When an O atom (bonded to 1 Ga and 2 Zn; to 1 Ga and 3 Zn without the defect; 3.82 Å from the defect) at interstitial H (charge +1; as a hydroxyl; nearest metals Zn at 2.4 Å, Ga at 2.5 Å, In at 2.6 Å, In at 2.7 Å and In at 2.7 Å) in amorphous In-Ga-Zn oxide (In:Ga:Zn = 2:1:1) is calculated with LAK on r2SCAN geometries (remark: such values missed their lab check; a learned potential made the glass), the quadrupole coupling C_Q of ¹⁷O is 3.66 MHz.
We ran HSE06 on r2SCAN geometries on an O atom (bonded to 2 In and 1 Ga; 2.69 Å from the defect) at an O vacancy holding two H (charge 0; as two H on metals; the missing O was bonded to 4 In; nearest metals In at 2.2 Å, In at 2.2 Å, In at 2.2 Å, In at 2.3 Å and In at 3.7 Å) in amorphous In-Ga-Zn-O (In:Ga:Zn = 4:1:1) (remark: such values missed their lab check; a learned potential made the glass; includes a lasting rearrangement of the glass) and found that its quadrupole coupling C_Q of ¹⁷O is 4.96 MHz.
We ran HSE06 on r2SCAN geometries on an O atom (of a hydroxyl; neighbours Zn at 1.97 Å (which has 4 O), Zn at 2.15 Å (5 O), Ga at 2.18 Å (6 O); H at 0.983 Å; 0.98 Å from the defect) at interstitial H (charge -1; as a hydroxyl; nearest metals Zn at 2.5 Å, Ga at 2.6 Å, Ga at 2.6 Å, Zn at 2.7 Å and In at 3.0 Å) in InGaZnO4 in the amorphous phase (remark: such values missed their lab check; a learned potential made the glass; it may ionize in a larger cell; metals trap two of the electrons, and in HSE06 such forms are almost never as stable as charge +1; includes a lasting rearrangement of the glass) and found that its quadrupole coupling C_Q of ¹⁷O is -4.66 MHz and its field-gradient asymmetry η is 0.79.
We ran LAK on r2SCAN geometries on an O atom (bonded to 2 In, 1 Ga and 1 Zn; 3.13 Å from the defect) at an O vacancy (charge 0; the missing O was bonded to 1 In, 2 Ga and 1 Zn; nearest metals In at 1.7 Å, Ga at 2.0 Å, Zn at 2.1 Å, Ga at 2.2 Å and In at 3.7 Å) in amorphous In-Ga-Zn oxide (In:Ga:Zn = 3:1:2) (remark: such values missed their lab check; a learned potential made the glass; it may ionize in a larger cell) and found that its quadrupole coupling C_Q of ¹⁷O is -1.89 MHz.
We ran LAK on r2SCAN geometries on an O atom (bonded to 1 In and 3 Zn at 1.92 to 2.16 Å) in amorphous In-Ga-Zn-O (In:Ga:Zn = 4:2:3) (defect-free, quenched sample 6) (remark: such values missed their lab check; a learned potential made the glass; the sign means little, as η is near 1) and found that its quadrupole coupling C_Q of ¹⁷O is -1.83 MHz.
We ran HSE06 on r2SCAN geometries on an O atom (bonded to 1 In and 3 Zn; 2.95 Å from the defect) at interstitial H (charge -1; as a hydroxyl; nearest metals In at 2.3 Å, In at 2.7 Å, Zn at 2.8 Å, In at 2.8 Å and Zn at 3.0 Å) in a-InZnO (In:Zn = 1:1) (remark: such values missed their lab check; a learned potential made the glass; it may ionize in a larger cell; metals trap two of the electrons, and in HSE06 such forms are almost never as stable as charge +1; includes a lasting rearrangement of the glass) and found that its quadrupole coupling C_Q of ¹⁷O is 1.46 MHz.
When an O atom (bonded to 1 In, 1 Ga and 1 Zn at 1.82 to 2.25 Å) in amorphous In-Ga-Zn oxide (In:Ga:Zn = 1:1:2) (defect-free, quenched sample 5) is calculated with LAK on r2SCAN geometries (remark: such values missed their lab check; a learned potential made the glass), the quadrupole coupling C_Q of ¹⁷O is 5.13 MHz.
We ran r2SCAN with semicore states on an O atom (bonded to 1 In, 1 Ga and 1 Zn at 1.87 to 2.15 Å) in amorphous In-Ga-Zn-O (In:Ga:Zn = 1:1:4) (defect-free, quenched sample 1) (remark: such values missed their lab check; a learned potential made the glass) and found that its quadrupole coupling C_Q of ¹⁷O is 5.23 MHz.
We ran HSE06 on r2SCAN geometries on an O atom (bonded to 3 Ga; 2.70 Å from the defect) at an O vacancy holding one H (charge +1; as H on metal; the missing O was bonded to 3 Ga; nearest metals Ga at 1.7 Å, Ga at 2.0 Å, Ga at 2.2 Å, Ga at 3.5 Å and Ga at 3.5 Å) in amorphous In-Ga-Zn-O (In:Ga:Zn = 1:3:2) (remark: such values missed their lab check; a learned potential made the glass; the sign means little, as η is near 1) and found that its quadrupole coupling C_Q of ¹⁷O is 3.81 MHz.
When an O atom (bonded to 2 In and 2 Zn; 3.45 Å from the defect) at interstitial H (charge +1; as a hydroxyl; nearest metals In at 2.3 Å, In at 2.5 Å, In at 2.6 Å, Ga at 2.6 Å and In at 3.2 Å) in amorphous In-Ga-Zn-O (In:Ga:Zn = 5:1:3) is calculated with HSE06 on r2SCAN geometries (remark: such values missed their lab check; a learned potential made the glass), the quadrupole coupling C_Q of ¹⁷O is -2.09 MHz.